First-principles data

Within PET-OMAD-S (machine-learned potential), BeCdSi2As4 [No. 82] (-1.5% uniaxial deformation along [001]) (remark: without LO-TO splitting) is found to have a top optical phonon of 488 cm-1.
rock-salt magnesium selenide [No. 225] (P = 6 GPa) was studied in HSE06, where its calculated band gap equals 2.80 eV. In the lab, MgSe (zincblende, F-43m) at ambient pressure shows a band gap of 4.0 eV.
ZrAuIn [No. 216] was studied in r2SCAN (remark: without LO-TO splitting), where its top optical phonon equals 175 cm-1.
Within MACE-MPA-0 (machine-learned potential), LiAgTa2O6 [No. 146] is found to have a transverse speed of sound in a polycrystal of 2.849 km/s and an elastic Debye temperature of 412.6 K.